DFT results

With PBEsol, we obtain for the (100) surface of Co2PtAl (I4/mmm) (7.3 Å film) an electron work function of 4.80 eV. Calculations on a neutral Ti vacancy (14-fold site) in Ti2Ga (P63/mmc) (36-atom cell) with PBEsol yield an average outward displacement of the defect's nearest neighbors of -0.018 Å and a maximum host-atom displacement of 0.267 Å. Calculations on Mo2Ni3P(10-10) (P6_3/mmc, no. 194) (t_film = 4.1 Å) with LDA (remark: doubtful: it includes the strain energy of another functional's geometry) yield a surface energy σ of 3.13 J m⁻². Calculations on the (001) surface of KF (Fm-3m) (10.6 Å film) with WC yield an electron affinity of 0.69 eV. With PBE+D3(BJ), we obtain for a neutral Br-on-I antisite in LaIBr (P-6m2) (24-atom cell) (remark: doubtful) a density of states within about 0.4 eV of the Fermi energy of 0.854 states/eV per atom. With rev-vdW-DF2, we obtain for a 2D slab of Mg3ICl5 (P31m, no. 157) (number of layers: 1) a ΔH_f of -1.89 eV atom⁻¹. With PBE+D3(BJ), we obtain for Sn3Se2S4 (P-1) a ΔH_f of -0.49 eV atom⁻¹. Calculations on the Cl_O defect (site 2 of 2) in ordered Sn0.5Si0.5O2 (C222_1, no. 20) (dopant: Cl, 6.25%) with PBEsol (remark: doubtful) yield a maximum site-projected spin moment of 0.338 Bohr magnetons.